DFT results

Q: What does ωB97M-V//ωB97X-D3(BJ) give for the gas-phase reaction Al(C2H5)2(OH) + H2O → Al(C2H5)(OH)2 + C2H6 (remark: this method missed its lab check on activation energies)?
A: The activation enthalpy at 298 K (from separated reactants, singlet path) is -12.1 kJ/mol.

Q: What does rev-vdW-DF2//r2SCAN+rVV10 give for the etch step *Zr + *NH2 + HF(g) → *Zr-F + NH3(g) (HF turning NH2 into NH3; once the site has reacted with 2 HF) on clean ZrN(100) surface (surface area of 1.36 nm² per cell) (remark: not checked against measurements; other bonds change too)?
A: The reaction energy (from the separated reactants to the separated products, at the best site found) is -0.60 eV.

Task: estimate the DFT-HSE06 result for Se at the O position in m-ZrO2 (charge +1, spin 1/2, on the O site with 3 Zr at a mean 2.09 Å, about C1 symmetry, nucleus: Zr with 6 O at 2.03 to 2.25 Å and 1 Se at 2.95 Å, 2.95 Å from the atom with the most spin) (remark: this charge is never the stable one; the isotropic part is numerically unsure by about 3 MHz; the isotropic part lacks core polarization).
Answer: isotropic ⁹¹Zr hyperfine coupling a -5.93 MHz

Q: What does transition-state theory on r2SCAN+rVV10 give for a single Ir adatom on Al(111) under 3% of biaxial compression (remark: not checked against measurements; the prefactor is assumed, and may be tenfold off)?
A: The rate per path of exchange with a surface atom (25 °C) is 20000 s⁻¹, the rate per path of exchange with a surface atom (100 °C) is 1.3e+06 s⁻¹, the rate per path of exchange with a surface atom (250 °C) is 1.6e+08 s⁻¹ and the rate per path of exchange with a surface atom (400 °C) is 2.4e+09 s⁻¹.